DFT results

crystal	symmetry	system	method	remark	result
Zn3SSe2(100) slab	No. 119	3.9 Å film	HISS+SOC	doubtful: it includes the strain energy of another functional's geometry	surface energy per unit area 0.34 J/m2
HgGeF6	No. 148	neutral Ge-on-Hg antisite defect (GeHg), 32-atom cell	r²SCAN-L	-	theoretical widest band gap in the vicinity of the Fermi level 2.635 eV; theoretical occupied-unoccupied gap 2.635 eV
ScAg2Sb	No. 123	Nb incorporated on the Sc sublattice (NbSc), 1 in 8	DFT (r2SCAN)	-	energy of substitution 2.18 eV
Pt8Ni(001) slab	No. 139	3.9 Å film	hybrid DFT (HSE06)	doubtful: it includes the strain energy of another functional's geometry	surface energy per unit area 2.01 J/m2
RbKCd2As2	No. 164	-	HLE17	-	theoretical band gap E_g 0.17 eV
Hf2PSe(11-20) slab	No. 160	7.2 Å film	DFT (r2SCAN)	-	electronic DOS in a window of about ±0.2 eV centered on the Fermi energy 0.506 states/eV per atom
YAsS4	No. 2	2D form, 2 layers	r²SCAN+D3(BJ)	-	valence band maximum below the vacuum level 6.78 eV
ScPt6Al	No. 123	Ag incorporated on the Pt sublattice (AgPt) (next to 4 Al and 8 Pt), 1 in 24	r²SCAN+SOC	doubtful: it includes the strain energy of another functional's geometry	energy of substitution 0.73 eV